DFT results

| Crystal | Space group | Case | Theory | Remark | Result |
|---|---|---|---|---|---|
| ordered GaMo₀.₅W₀.₅O₄F | P4̄m2 | uniaxial [100] strain of -1.6% | DFT (r2SCAN) | - | lowest optical phonon at the zone centre (negative if imaginary) -92.57 cm⁻¹ |
| PbZnSe₂ | R3m | - | rVV10 | - | lowest optical phonon at the zone centre (negative if imaginary) 33.85 cm⁻¹ |
| Al4P3As | P-4m2 | +1.6% uniaxial strain along [100] | DFT-PBEsol | - | lowest optical phonon at the zone centre (negative if imaginary) 92.70 cm⁻¹; mean lattice thermal conductivity at 300 K 40.99 W/(m K); lattice thermal conductivity across the c axis at 300 K 46.82 W/(m K); lattice thermal conductivity along the c axis at 300 K 29.35 W/(m K); mean lattice thermal conductivity at 300 K with a single isotope of each element 40.99 W/(m K) |
| Na₂TlPSe₄ | I4̄2m | - | HSE12s | - | lowest optical phonon at the zone centre (negative if imaginary) 25.44 cm⁻¹ |
| ordered Cd₀.₇₅Zn₀.₂₅S | I4̄2m | - | DFT (r2SCAN) | - | lowest optical phonon at the zone centre (negative if imaginary) 59.04 cm⁻¹ |
| ordered InSb₀.₇₅As₀.₂₅ | P3m1 | - | DFT-PBEsol | metallic, and in good metals electrons carry most of the heat; the lattice part leaves out scattering by electrons, so may be too high | lowest optical phonon at the zone centre (negative if imaginary) 27.08 cm⁻¹; mean lattice thermal conductivity at 300 K 7.929 W/(m K); lattice thermal conductivity across the c axis at 300 K 8.202 W/(m K); lattice thermal conductivity along the c axis at 300 K 7.385 W/(m K); mean lattice thermal conductivity at 300 K with a single isotope of each element 7.954 W/(m K) |
| diphosphorus triselenide | P3̄m1 | with the lattice vectors of As₂Se₃ | rev-vdW-DF2 | - | lowest optical phonon at the zone centre (negative if imaginary) -102.7 cm⁻¹ |
| Zr2InN | R-3m | on the lattice of Ti2InN | DFT (r2SCAN) | - | lowest optical phonon at the zone centre (negative if imaginary) 124.9 cm⁻¹; resistivity from phonons at 300 K (in the basal plane) 13.51 μΩ cm; resistivity from phonons at 300 K (along c) 17.03 μΩ cm; electron-phonon coupling constant λ 0.271; electrons' mean free path at 300 K 12.53 nm |
| TiNbMoCu₅ | P4/mmm | - | PET-OMat-S (machine-learned potential) | - | lowest optical phonon at the zone centre (negative if imaginary) 128.2 cm⁻¹ |
| Mg₄NiGa | I422 | - | hybrid DFT (HSE06) | - | lowest optical phonon at the zone centre (negative if imaginary) 114.4 cm⁻¹ |
| ScAgZnAl | F4̄3m | ε_biax = +3% in the (001) plane | DFT (r2SCAN) | - | lowest optical phonon at the zone centre (negative if imaginary) 115.5 cm⁻¹ |
| W₃Ge | Pm3̄n | - | DFT-PBEsol | - | lowest optical phonon at the zone centre (negative if imaginary) 101.5 cm⁻¹ |